DFT results

compound	space group	system	method	remark	result
the gas-phase reaction Pt(MeCp)Me3 + HF → Pt(MeCp)Me2F + CH4	-	-	PBE0-D3(BJ)	not checked against measurements; the barrier from the reactants' complex may be much higher	one-step barrier height in enthalpy at 298 K with respect to the free reactants 137.8 kJ mol⁻¹; activation entropy at 298 K and 1 bar for a single step, relative to separated reactants -143 J/(mol K)
amorphous HfO2	-	one He atom, at one cell's lowest site, centred 2.31 Å from the nearest atom of the undisturbed glass, closest contact He to O 2.39 Å	r²SCAN on r²SCAN+rVV10 geometries	not checked against measurements; a learned potential made the glass	incorporation energy E_inc (free-gas reference, negative means bound) 0.28 eV
gas-phase dissociative ionization e⁻ + FeCpCl → FeCp + Cl⁺ + 2 e⁻	-	-	B2GP-PLYP-D3(BJ)//ωB97X-D3(BJ)	not checked against measurements; a ground state's spin is unsure	minimum energy thermochemically required for the reaction at 0 K 17.60 eV
gas-phase reaction WCl5 + HOSiH2OSiH2OH → W(OSiH2OSiH2OH)Cl4 + HCl	-	second reactant: a molecular model of a pair of neighbouring silanols; surface modeled: silica	ωB97X-D3(BJ)	-	doublet TS entropy relative to isolated reactants (T = 298 K, p = 1 bar) -197.7 J/(mol K); ZPE(TS) − ΣZPE(isolated reactants) for the doublet path -7.8 kJ mol⁻¹
AlN	-	N vacancy, charge +2, spin 1/2, about C3v symmetry, nucleus: Al with 4 N at 1.87 to 1.92 Å, 2.97 Å from the atom with the most spin, mean of 6 alike	hybrid DFT (HSE06)	rough, as it's sensitive to the k-mesh; the isotropic part lacks core polarization	²⁷Al isotropic hyperfine coupling constant 7.23 MHz; b(²⁷Al) = (A_∥ − A_iso)/2 0.51 MHz
In-Ga-Zn oxide (amorphous, 1:3:2 metal atomic ratio)	-	O atom (bonded to 2 In and 1 Ga; 2.97 Å from the defect) at interstitial H (charge +1; as a hydroxyl; nearest metals Ga at 2.4 Å, Ga at 2.5 Å, Ga at 2.5 Å, Ga at 2.7 Å and In at 3.2 Å)	HSE06 on r²SCAN geometries	such values missed their lab check; a learned potential made the glass	oxygen-17 quadrupolar coupling C_Q 5.29 MHz
α-cristobalite SiO2(101) with 2.4 -OSi(CH3)3 nm⁻² and 2.4 OH nm⁻²	-	etch step (*O)Si(CH3)3 + HF(g) → (*O)SiF(CH3)2 + CH4(g) (HF replacing CH3), 1.63 nm² cell	rev-vdW-DF2//r²SCAN+rVV10	not checked against measurements; a better way to the gas may need less	E_des(product) 0.16 eV
the reaction CH3* + O* → CH2* + OH* on Ru(10-15)	-	-	harmonic transition-state theory on optB88-vdW//rev-vdW-DF2	the same calculation in rev-vdW-DF2 missed its lab check on barriers	log10 k_fwd (s⁻¹ per site, unit coverages) at 200 °C -2.4; log10 k_fwd (s⁻¹ per site, unit coverages) at 300 °C 0.2; log10 k_fwd (s⁻¹ per site, unit coverages) at 400 °C 2.0; log10 of the reverse rate constant in s⁻¹ at 300 °C, per site at unit coverages 3.3
the reaction CH3CH* → CH3* + CH* on Mo(111)	-	-	RPBE//rev-vdW-DF2	-	energy barrier for the surface reaction from the adsorbed initial state 0.93 eV
isolated system of one neutral ruthenium atom and one neutral indium atom	-	lowest electronic state found, spin-unrestricted	scalar-relativistic LDA	unlike r2SCAN's	difference between the numbers of majority- and minority-spin electrons at 0.4 Å 1; difference between the numbers of majority- and minority-spin electrons at 0.45 Å 3; difference between the numbers of majority- and minority-spin electrons at 1.8 Å 1; difference between the numbers of majority- and minority-spin electrons at 2 Å 1
Co at the Σ7 (321)[-111] symmetric tilt grain boundary in fcc Rh	-	substituting for Rh, 1.23 solute atoms per nm²	LDA + Landauer transport	the same calculation in r2SCAN missed its lab check on pure metals' clean boundaries; what a magnetic solute adds depends strongly on the functional; may not be converged	spin-up resistance-area product 0.981 fΩ m²; specific resistance of the spin-down channel 1.03 fΩ m²
pristine am-InGaZnO4 surface	-	surface Ga atom (bonded to 4 O, and to Cl of the adsorbate; 2.1 Å below the adsorbate-free surface's top heavy atom) beside intact adsorbed TiCl4, coverage 0.86 per nm²	PBEsol ΔSCF on r²SCAN+rVV10 geometries	its lab check passed, but had no case like this; one small patch, and a learned potential made the glass	ΔE_B(Ga 2p3/2) relative to the substrate line 0.56 eV
theta-Al2O3	C2/m	aluminum–oxygen divacancy, charge +2, spin 3/2, on the Al site with 4 O at a mean 1.77 Å and the O site with 3 Al at a mean 1.83 Å, about Cs symmetry, nucleus: Al with 4 O at 1.75 to 1.80 Å, 3.39 Å from the atom with the most spin, mean of 2 alike	PBEsol on HSE06 geometries	the ground state is unsure; the isotropic part lacks core polarization	²⁷Al isotropic hyperfine coupling constant -4.27 MHz; b(²⁷Al) = (A_∥ − A_iso)/2 0.24 MHz
clean TiN(100)	-	ordered monolayer of the thiol C2H6S (R-SH → RS* + ½ H2, R = ethyl), 3.2 molecules per nm², 2 per cell	rev-vdW-DF2	-	average number of bonds to the surface 2 per molecule; bond length ⟨r(S_mol–Ti_surf)⟩ 2.64 Å
ScNi2Si2	I4/mmm	r2SCAN structure	hybrid DFT (HSE06)	-	specific Sharvin conductance, (001) plane 1.01 ×10¹⁵ S/m²; specific Sharvin conductance, (100) plane 0.711 ×10¹⁵ S/m²; specific Sharvin conductance, (110) plane 0.674 ×10¹⁵ S/m²; specific Sharvin conductance, (101) plane 0.769 ×10¹⁵ S/m²; specific Sharvin conductance, (111) plane 0.705 ×10¹⁵ S/m²
gas-phase dissociative ionization e⁻ + MoO2Cl(OtBu) → MoO2(OtBu) + Cl⁺ + 2 e⁻	-	-	PBE0-D3(BJ)//ωB97X-D3(BJ)	not checked against measurements	minimum energy thermochemically required for the reaction at 0 K 17.29 eV
gas-phase reaction Ti(OiPr)4 → Ti(OiPr)3 + OiPr	-	-	a collision-limit estimate on ωB97M(2)//PBE0-D3(BJ)	not checked against measurements	upper bound on log10(k∞/s⁻¹) at 200 °C -23.1; upper bound on log10(k∞/s⁻¹) at 300 °C -15.2; upper bound on log10(k∞/s⁻¹) at 400 °C -9.6
gas-phase reaction Sn(OiPr)4 + HF → SnF(OiPr)3 + iPrOH	-	-	PBE0-D3(BJ)	-	absolute wavenumber of the transition state's imaginary normal mode 345 1/cm; breaking F-H bond length in the transition state 1.110 Å; breaking Sn-O bond length in the transition state 2.050 Å; internuclear distance of the partially formed O-H bond in the activated complex 1.236 Å; internuclear distance of the partially formed Sn-F bond in the activated complex 2.312 Å
gas-phase dissociative electron attachment e⁻ + InCl2(Me-amd) → InCl2 + Me-amd⁻	-	Me-amd: N,N'-dimethylacetamidinato	PBE0-D3(BJ)//ωB97X-D3(BJ)	not checked against measurements	minimum energy thermochemically required for the reaction at 0 K 1.78 eV
amorphous In-Zn mixed oxide with a molar In-to-Zn ratio of 2:1	-	O atom (neighbours In at 2.12 Å (which has 5 O), In at 2.13 Å (3 O), Zn at 2.19 Å (5 O), In at 2.23 Å (6 O); 2.92 Å from the defect) at an O vacancy holding one H (charge 0; as H on metal; the missing O was bonded to 3 In; nearest metals In at 1.7 Å, Zn at 2.4 Å, In at 2.5 Å, Zn at 2.5 Å and Zn at 3.2 Å)	DFT (r2SCAN)	a learned potential made the glass; the structure isn't a minimum in HSE06; it may ionize in a larger cell; this form is never the stable one in HSE06	s-orbital spin population in the atom's PAW sphere 0.003 electrons; p component of the local spin magnetization in the PAW sphere 0.036 electrons
Si(110):F (1 F per top Si)	-	etch step (*Si)SiF3 → *SiF + SiF2(g) (SiF2 leaving; once the site has reacted with 2 F2), 1.25 nm² cell	r²SCAN+rVV10	-	Si-F distance at the transition state (a bond that the reaction forms) 1.99 Å; scissile Si–F bond length in the transition structure 2.23 Å; TS bond distance of the Si–Si bond cleaved in the reaction 2.36 Å
one Mo interstitial in FSG (SiOF) with 7% F	-	charge +3, Fermi level at mid-gap, mean over cells' lowest sites	DD-PBE0 on r²SCAN geometries	not checked against measurements; the glass is a bond-switching model	E_sol (ref. free Mo atom) 1.50 eV
PdIn	Pm-3m	r2SCAN structure	LAK	-	ρ₀λ product (constant mean free path approximation) 9.11 ×10⁻¹⁶ Ω m²
an interstitial O2 molecule in amorphous Ga-Zn oxide (Ga:Zn = 1:1)	-	at a site beside a void where it rests at charge 0 as a triplet O2 molecule, with O bonded to no metal, and O bonded to no metal	HISS	a learned potential made the glass; not checked against measurements, and a related check on crystals missed; one site in one model	U_eff 0.16 eV
clean Si-Co-Si trilayer-terminated CoSi2(111)	-	surface Co atom (bonded to H and 7 Si; 0.5 Å below the adsorbate-free surface's top heavy atom) beside reacted SiH3(NEt2) (split into C4H12NSi (on Co and Si) and H (on Co and Si)), coverage 0.91 per nm²	PBEsol ΔSCF on r²SCAN+rVV10 geometries	its lab check passed, but had no case like this; other products may be lower	ΔE_B(Co 2p3/2) relative to the substrate line -0.08 eV
4H-SiC	-	pair made of a F-for-C substitution and a N-for-C substitution, 4H polytype, charge 0, on the C site with 4 Si at 1.89 Å and the C site with 4 Si at 1.88 to 1.90 Å	DFT (r2SCAN)	such values missed their lab check	defect-induced change in the 1s binding energy of one carbon atom 2.5 Å from the center of the defect (initial-state model, relative to the perfect crystal) -0.01 eV; defect-induced change in the 1s binding energy of one carbon atom 2.8 Å from the center of the defect (initial-state model, relative to the perfect crystal) -0.20 eV; defect-induced change in the 1s binding energy of one carbon atom 2.9 Å from the center of the defect (initial-state model, relative to the perfect crystal) 0.28 eV; defect-induced change in the 1s binding energy of one carbon atom 3.2 Å from the center of the defect (initial-state model, relative to the perfect crystal) 0.25 eV; defect-induced change in the 1s binding energy of one carbon atom 3.6 Å from the center of the defect (initial-state model, relative to the perfect crystal) 0.31 eV; defect-induced change in the 1s binding energy of one carbon atom 3.9 Å from the center of the defect (initial-state model, relative to the perfect crystal) -0.12 eV
copper (110) surface, bare before adsorption, with 11.2 × 10¹⁴ N atoms/cm² adsorbed	-	0.72 nm² cell	rev-vdW-DF2//r²SCAN+rVV10	a rebuilt layer, which a real surface needn't reach; r2SCAN+rVV10 missed its lab check on level shifts	WF 4.99 eV; work function change relative to the unmodified surface 0.27 eV
single gas-phase pair of neutral Cu atoms	-	lowest electronic state found, classical scattering by the repulsive part of the potential, by centre-of-mass energy	scalar-relativistic LDA	not checked against measurements	momentum-transfer cross section at 100 eV 3.43 Å²; momentum-transfer cross section at 300 eV 2.16 Å²; momentum-transfer cross section at 1000 eV 1.14 Å²; momentum-transfer cross section at 3000 eV 0.588 Å²
gas-phase reaction Ti(iPr)4 → TiH(iPr)3 + propene	-	-	transition-state theory on CCSD(T)//PBE0-D3(BJ)	not checked against measurements; the saddle lies below the separated products	base-10 logarithm of the high-pressure limiting rate constant (in s⁻¹) at 200 °C 0.0; base-10 logarithm of the high-pressure limiting rate constant (in s⁻¹) at 300 °C 2.3; base-10 logarithm of the high-pressure limiting rate constant (in s⁻¹) at 400 °C 3.9
amorphous Ga-Zn mixed oxide with a molar Ga-to-Zn ratio of 2:1	-	O atom (bonded to 2 Ga and 1 Zn; 2.84 Å from the defect) at an O vacancy holding one H (charge +1; as H on metal; the missing O was bonded to 3 Ga; nearest metals Ga at 1.8 Å, Ga at 2.0 Å, Ga at 2.3 Å, Zn at 3.2 Å and Ga at 3.3 Å)	DFT (r2SCAN)	not checked against measurements; a learned potential made the glass; without the cell's charged background, about 0.2 eV higher per unit of positive charge; with the core hole its sign may differ	O 1s XPS binding energy shift (initial-state approximation) referenced to the mean of all O sites in the defect-free film -0.07 eV; initial-state O 1s core-level binding energy shift relative to the same atom in the defect-free structure 0.00 eV
amorphous In-Zn mixed oxide with a molar In-to-Zn ratio of 5:1	-	O atom (bonded to 4 In at 2.13 to 2.29 Å), defect-free, quenched sample 2	HSE06 on r²SCAN geometries	such values missed their lab check; a learned potential made the glass; the sign means little, as η is near 1	oxygen-17 quadrupolar coupling C_Q 1.58 MHz
CoCl2_ads on cobalt (0001)	-	-	r²SCAN+rVV10//rev-vdW-DF2	the same calculation in rev-vdW-DF2 missed its lab check	energy of adsorption (negative = exothermic) -3.11 eV; formation energy, ΔE_form, using solid Co, HCl gas and H2 gas as references -2.20 eV